At the PBEsol level, LaScPt<sub>2</sub>O<sub>8</sub> in P-1 (remark: doubtful: the cell and its end members may not have kept one structure) shows an energy of mixing from LaPtO4 and ScPtO4 in the P-1 structure of 36.55 meV/atom.